First-principles data

HSE06 hybrid DFT gives interstitial H next to interstitial O in InGaZnO4 (P2/m) (Ga and Zn ordered in rows, charge 0, spin 1/2, about C1 symmetry, nucleus: O with 1 Ga at 1.82 Å and 2 Zn at 2.05 to 2.20 Å, with the most spin) (remark: this charge is never the stable one) a ¹⁷O A_iso of -40.6 MHz, an electron–nuclear dipolar coupling constant T for ¹⁷O (A∥ = A_iso + 2T) of -108 MHz, an oxygen-17 quadrupole coupling constant (QCC) of -10.4 MHz, an electric field gradient asymmetry parameter of 0.56, a spin-up minus spin-down electron count in the atom's Voronoi cell of 0.668 electrons and a net s-electron spin within the atom's projector augmented-wave sphere of 0.010 electrons.
B2GP-PLYP-D3(BJ)//ωB97X-D3(BJ) gives gaseous CF2BrI (name: bromodifluoroiodomethane) a VIE of 10.05 eV and an adiabatic ionization potential of 9.87 eV.
ωB97M-V//ωB97X-D3(BJ) predicts that gaseous MnBr(CO)2 (name: bromodicarbonylmanganese) (remark: not checked against measurements; spin-contaminated) has an EA (vertical) of 1.21 eV.
LAK + Landauer transport predicts that F at 7.9 atoms per nm² sandwiched by CsCl-type IrAl(110) on either side (stacking from bottom to top, close-packed rows parallel) (remark: the same calculation in r2SCAN missed its lab check on sharp joins of pure metals; an idealized interface; a lower structure may exist) has a specific resistance (resistance × area) of 14.1 fΩ m², a R̄ of 80.0 % and an area-normalised Landauer conductance, G/A of 0.05654 ×10¹⁵ S/m².
DD-PBE0 on HSE06 geometries gives boron substituting for germanium in α-quartz germanium dioxide (charge +1, spin 1, about C1 symmetry, nucleus: Ge with 4 O at 1.72 to 1.83 Å, 4.13 Å from the atom with the most spin) (remark: a lower, rearranged state exists; the isotropic part lacks core polarization) an a_iso(⁷³Ge) of 6.84 MHz and a ⁷³Ge axial hyperfine parameter b (defined by A∥ = a + 2b) of -0.09 MHz.
r2SCAN-D4//ωB97X-D3(BJ) gives the gas-phase DI channel e⁻ + HNC → 2e⁻ + NH⁺ + C (parent molecule: hydrogen isocyanide) (remark: a ground state's spin is unsure) a thermodynamic threshold energy at 0 K of 22.47 eV.
r2SCAN meta-GGA gives an O atom (bonded to 3 Ga; 3.37 Å from the defect) at an O vacancy (charge +2; the missing O was bonded to 3 Ga; nearest metals Ga at 2.6 Å, Ga at 2.8 Å, Ga at 2.8 Å, Ga at 3.0 Å and Ga at 3.2 Å) in non-crystalline Ga2O3 (remark: not checked against measurements; a learned potential made the glass; without the cell's charged background, about 0.2 eV higher per unit of positive charge; with the core hole its sign may differ) a ΔEB(O 1s, initial state) with respect to the pristine-film O average of -0.51 eV and an initial-state oxygen 1s core-electron binding energy minus that of the same atom without the defect of 0.12 eV.
binary-encounter-Bethe (BEB) theory on Hartree-Fock orbitals with an ωB97M-V threshold gives gaseous Mo(CNMe) (name: (methyl isocyanide)molybdenum) (remark: not checked against measurements; Hartree-Fock's electronic state may differ from DFT's; a ground state's spin is unsure) an electron-impact TICS at 50 eV of 12.4 Å², an electron-impact TICS at 70 eV of 12.8 Å², an electron-impact TICS at 100 eV of 12.3 Å², an electron-impact TICS at 200 eV of 9.67 Å², an electron-impact TICS at 500 eV of 5.67 Å² and an electron-impact TICS at 1000 eV of 3.43 Å².
HISS predicts that a Si vacancy near the interface of coherently strained Si0.5Ge0.5 on a Si(001) substrate (Si0.5Ge0.5 side of interface 1, d = 2.1 Å, NN = 2 Ge + 2 Si) (remark: one site in one model; shallow levels aren't counted; a nearby site is lower; a lower state of another sort isn't counted) has a stable charge state q at EF = EV (Si0.5Ge0.5) of 0.00 e and a q (EF at Si0.5Ge0.5 CBM) of -2 e.
optB86b-vdW predicts that the on-top (AbA AbA) configuration of parallel double-layer WSe2 (under 2 GPa of vertical compressive stress, atomic planes lettered upward, capitals mark anions) (remark: not checked against measurements; sensitive to the choice of valence shells) has a relative stacking enthalpy (AbA BcB set to zero) of 139.80 meV per unit cell and a van der Waals gap (distance between facing atomic planes) of 3.560 Å.
DFT (PBEsol) gives V_Ga-mediated Ti_Ga diffusion in zinc-blende gallium phosphide (path: the lowest for long-range travel, charge -2) (remark: not checked against measurements) a ΔP_min, lowest principal value of the transition-state elastic dipole tensor less the orientational average of the ground-state one (P > 0 for expansion) of -2.8 eV, an intermediate principal component of the activation elastic dipole, saddle point minus orientation-averaged ground state (positive if it expands the crystal) of 0.0 eV and a highest principal value of the activation elastic dipole tensor (saddle point minus orientation-averaged ground state, positive for expansion) of 5.1 eV.
r2SCAN+rVV10 gives m-ZrO2 (space group P21/c) with substitutional Gd at 6.25% and Ge at 3.12% of cation sites plus charge-compensating vacancies at 1.56% of O sites (0 GPa, Zr29Gd2GeO63 quasirandom supercell, single configuration) (remark: not checked against measurements) a pseudocubic lattice parameter, shortest axis of 5.165 Å, a pseudocubic lattice parameter bpc, with apc ≤ bpc ≤ cpc of 5.236 Å and a maximum pseudocubic lattice parameter of 5.318 Å.